Computed values

| crystal | system | method | remark | Mo 3d5/2 BE (vs. E$_F$, one-point calibration to experiment) [eV] | E$_B$(Mo 3d5/2) − E$_B$(substrate Mo 3d5/2) [eV] |
|---|---|---|---|---|---|
| adsorbate-free Mo (110) facet | surface Mo atom (bonded to 10 Mo, and to 2 O of the adsorbate; 0.1 Å above the adsorbate-free surface's top heavy atom) beside reacted SO2 (split into 2 × O (on Mo) and S (on Mo)), adsorbed at an areal density of 0.89/nm² | RPBE ΔSCF on r2SCAN+rVV10 geometries | other products may be lower | 228.12 | 0.22 |